At the r2SCAN+rVV10 level, the reaction Si-O + NH3 → Si-NH2 + H-O of one molecule with one Si-O bond in organosilicate glass (SiCOH) with 25% of the bridging O atoms replaced by CH2 (Si32C16O48H32 supercell) (at one 1.64 Å bond picked as typical, with the attacked Si bonded to 2 O and 2 C, and the leaving O to 2 Si at an angle of 131° to the bond, at the transition state) (remark: the glass is a bond-switching model) shows a d(Si–O) between the attacked and leaving atoms of 2.10 Å, a Si–N distance (attacked atom to the molecule's N) of 1.82 Å, a distance between the attacking molecule's nitrogen and the transferring hydrogen of 2.02 Å and a distance of the transferred hydrogen atom from the leaving oxygen atom of 0.98 Å.
According to r2SCAN+rVV10, the band of the C-C stretch of CH3 bonded to C (mixed with the N-C stretch of CH3 bonded to N; 2 modes per cell) at the reacting site after the step N-H* + Hf(NEtMe)4 → N-Hf(NEtMe)3* + HNEtMe on low-cristobalite SiO2(101) (NH2 coverage: 4.9 nm⁻²) (1.6 nm² cell) (remark: such values missed their lab check in r2SCAN+rVV10; one of several forms of this termination; the product may have lower forms) has an ω_harm (intensity-weighted mean) of 1022 1/cm.
According to DD-PBE0 on HSE06 geometries, silver substituting for gallium in InGaZnO4 (P2/m) (Ga and Zn ordered in rows, charge -1, spin 1/2, about Cs symmetry, nucleus: O with 1 Ag at 2.09 Å and 3 In at 2.16 to 2.19 Å, 2.09 Å from the atom with the most spin) has an isotropic ¹⁷O HFCC of -53.4 MHz, an A_dip(¹⁷O) (A∥ = A_iso + 2A_dip) of -19.8 MHz, a ¹⁷O CQ of -2.03 MHz and a net spin within the atom's Voronoi cell of 0.118 electrons.
At the HSE06+rVV10 on r2SCAN+rVV10 geometries level, one Au atom on free-standing monolayer 1H-WSe2 with one W vacancy (where it lands from above, in a periodic sheet of 80 atoms) shows a highest occupied molecular orbital (HOMO) energy with respect to the vacuum on the atom's side of the sheet of -5.16 eV and an E_LUMO − E_vac (atom side) of -4.39 eV.
At the rev-vdW-DF2//r2SCAN+rVV10 level, the reaction [C4H9S]* + HfCp2Cl2 → Cl* + [C4H9S]Hf(C5H5)2Cl (HfCp2Cl2 = dichlorobis(cyclopentadienyl)hafnium) at a full inhibitor layer of butanethiol (bound by BuSH + OH* → C4H9S* + H2O; 3.3 per nm²), less one molecule per cell, on OH-terminated amorphous HfO2 (6.7 OH nm⁻²) (1.19 nm² cell) (remark: not checked against measurements; in the adsorbed product the ligand only bridges to the surface; one patch of a glass that a learned potential made) shows a reaction energy from the separated reactants to the adsorbed products of -0.15 eV.
According to r2SCAN+rVV10, BCl3 adsorbed on Si(100)-(2×1), with one OH and one H on each dimer, and every OH on the same side of the row (coverage 0.85 per nm², reacted: split into BOHCl2 (with OH from the surface, unbound) and Cl (on Si), 1 B-Cl bond opened) (remark: not checked against measurements; other products may be lower) has a reaction energy for chemisorption from the gas, with reaction at the surface (negative = exothermic) of -1.30 eV.
According to CCSD(T)//ωB97X-D3(BJ), cleavage of the MoBr2–CO bond in gas-phase MoBr2(CO) (remark: not checked against measurements) has a 0 K bond dissociation energy of 1.03 eV.
According to r2SCAN+rVV10, AlCl3 on a fluorinated β-Ga2O3(010) slab with 2.9 terminal and 8.7 bridging F per square nanometre (coverage 0.73 per nm², intact) (remark: not checked against measurements; the surface is metastable, as it has a lower form) has an energy of adsorption from half an isolated Al2Cl6 molecule of -1.83 eV.
According to rev-vdW-DF2, the reaction dmbd* → CH3C(CH)C(CH2)CH3* + H* on Ru(10-15) (dmbd: 2,3-dimethylbutadiene) (remark: not checked against measurements) has a ΔE_rxn (species adsorbed separately) of 0.17 eV.
According to HSE06 on r2SCAN+rVV10 geometries, Te:Hf0.5Zr0.5O2 in the non-polar Pbcn phase, 12.5% Te on cation sites (stress-free, one quasi-random Hf14Zr14Te4O64 cell) (remark: not checked against measurements) has a computed VBM–CBM gap (counting any defect levels) of 4.56 eV.
At the r2SCAN level, Cu at the bcc Mo Σ13 (510)[001] symmetric tilt boundary (one solute atom per 0.76 nm²) (remark: only its sign was checked against measurements) shows a Rice-Wang change in work of separation per solute atom, solute at its most stable site on either fracture surface (negative if embrittling) of -0.84 eV and a change in work of separation per unit area (solute at its most stable site on either fracture surface) of -0.18 J/m^2.
At the rev-vdW-DF2//r2SCAN+rVV10 level, the reaction pyrrole → NC4H4* + H* (by N-H scission, opening one of the surface's Si-N bonds) on amorphous Si3N4 with 4.3 NH2 and 4.3 NH per nm² (1.16 nm² cell) (remark: r2SCAN+rVV10 missed its lab check on barriers; a lower path may exist; its edge-sharing tetrahedra may be unusually reactive; one patch of a glass that a learned potential made; the slab has a lower form) shows a barrier height measured from the adsorbed state of 1.48 eV and a transition-state level, with the zero of energy at the separated reactants of 0.76 eV.
According to PBE0-D3(BJ), gaseous Si(CH3)3(N(C(CH3)(NCH3))(CH3)) has a total dipole moment of 2.16 D, an E_HOMO of -6.00 eV, a computed HOMO-LUMO gap of 5.69 eV, a zero-point correction of 638.0 kJ mol⁻¹ and a S⦵ at 298 K of 505 J/(mol K).
According to rev-vdW-DF2, the reaction MoO2Cl2* → MoOCl2* + O* on Si-terminated tetragonal MoSi2(112) (remark: this method missed its lab check) has a transition-state energy relative to the adsorbed reactant of 0.39 eV and an Ea,app (from the gas-phase reactant) of -2.57 eV.
At the r2SCAN+rVV10 level, rock-salt MgO ((001) film clamped to the lattice of TiN, space group I4/mmm) (remark: not checked against measurements; functionals give different space groups) shows an E(strained) − E(stress-free) of 3.1 meV per formula unit, an average in-plane normal stress (positive in tension) of 3.1 GPa and an applied biaxial strain (positive for tension) of 0.89 %.
At the r2SCAN+rVV10 level, anatase TiO2(001) with 4.7 terminal OH nm⁻², after Br substitution of 4.7 OH nm⁻² (1.28 nm² cell) shows a valence band edge of the top half of the slab, referenced to the vacuum level of -7.51 eV and an E_LUMO − E_vac for the upper half of the slab of -5.85 eV.
At the r2SCAN+rVV10 level, wurtzite GaN co-doped with Li (12.5% of cation sites) and P (12.5% of cation sites) (stress-free, one quasi-random Ga36Li6P6N48 cell) (remark: not checked against measurements) shows a lattice parameter a of 3.151 Å and a c-axis length of 5.151 Å.